{"formula": "methylated amorphous SiO2 (a model of SiOCH), with 2.8 Si-CH3 and 1.4 OH per nm²", "case": "reaction C4H7O2* + H2 → nPrCOOH + H* at a full inhibitor layer of butanoic acid (bound by nPrCOOH + OH* → C4H7O2* + H2O; 0.7 per nm²), 1.45 nm² cell", "xc": "HSE06-D3(BJ)//r²SCAN+rVV10", "remark": "r2SCAN+rVV10 missed its lab check on layers' densities and losses; one patch of a glass that a learned potential made; the slab may have a lower form", "activation energy Ea referenced to the adsorbed state [eV]": 1.47, "ΔETS (vs. separated reactants) [eV]": 1.34, "E(adsorbed products) − E(separated reactants) [eV]": 0.47, "energy of the separated products relative to the separated reactants [eV]": 1.11, "desorption energy E_des of the gas-phase product [eV]": 0.65}
{"formula": "a-HfO2 with a surface OH coverage of 6.7 per nm²", "case": "reaction O-H* + Si3H8 → O-SiH(SiH3)2* + H2, 1.19 nm² supercell", "xc": "ωB97M-V//r²SCAN+rVV10", "remark": "r2SCAN+rVV10 missed its lab check on barriers; one patch of a glass that a learned potential made", "activation energy Ea referenced to the adsorbed state [eV]": 1.13, "ΔETS (vs. separated reactants) [eV]": 0.25}
{"formula": "pristine (100) surface of TiN", "case": "reaction Co(CO)3(NO) → O* + C3CoNO3*, 1.16 nm² supercell", "xc": "rev-vdW-DF2//r²SCAN+rVV10", "remark": "r2SCAN+rVV10 missed its lab check on barriers; its electronic state is in doubt; other bonds change too; the adsorbed molecule has a nearly broken bond", "activation energy Ea referenced to the adsorbed state [eV]": 0.68}
{"formula": "bare W(110) surface", "case": "reaction C6H6N* + NH3 → aniline + NH2* at a full inhibitor layer of aniline (bound by aniline → C6H6N* + ½ H2; 2.7 per nm²), 1.48 nm² supercell", "xc": "RPBE//r²SCAN+rVV10", "remark": "r2SCAN+rVV10 missed its lab check on layers' densities and losses; includes a rearrangement of the surface", "activation energy Ea referenced to the adsorbed state [eV]": 0.69}